Calculated properties

tetragonal V3WCr2 (P4/mmm); DFT (r2SCAN); ρλ figure of merit along the worst transport axis 21.5 ×10⁻¹⁶ Ω m²
orthorhombic Mg8Pd2In3 (Cmmm); DFT (r2SCAN); ρλ figure of merit along the worst transport axis 26.9 ×10⁻¹⁶ Ω m²
monoclinic Sc2Pt3Cu4 (C2/m); DFT (r2SCAN); ρλ figure of merit along the worst transport axis 20.2 ×10⁻¹⁶ Ω m²
tetragonal CaAu2Ga2 (I4/mmm); DFT (r2SCAN); ρλ figure of merit along the worst transport axis 14.5 ×10⁻¹⁶ Ω m²
Ca3Pd3TlPb2 (Amm2); DFT (r2SCAN); ρλ figure of merit along the worst transport axis 24.5 ×10⁻¹⁶ Ω m²
Sc4Ni5Al (P4/mmm); DFT (r2SCAN); ρλ figure of merit along the worst transport axis 17.1 ×10⁻¹⁶ Ω m²
orthorhombic Sc6RhPd5 (Cmmm); DFT (r2SCAN); ρλ figure of merit along the worst transport axis 9.86 ×10⁻¹⁶ Ω m²
orthorhombic LaNi6Ga6 (Immm); DFT (r2SCAN); ρλ figure of merit along the worst transport axis 23.6 ×10⁻¹⁶ Ω m²
orthorhombic Mg3Hf2Zr2 (Cmmm); DFT (r2SCAN); ρλ figure of merit along the worst transport axis 61.8 ×10⁻¹⁶ Ω m²
hexagonal Cu5As (P-62m); DFT (r2SCAN); ρλ figure of merit along the worst transport axis 10.8 ×10⁻¹⁶ Ω m²
hexagonal Ru6ZnP4 (P-6m2); DFT (r2SCAN); ρλ figure of merit along the worst transport axis 29.0 ×10⁻¹⁶ Ω m²
Ti4RhIn3 (P4/mmm); DFT (r2SCAN); ρλ figure of merit along the worst transport axis 61.7 ×10⁻¹⁶ Ω m²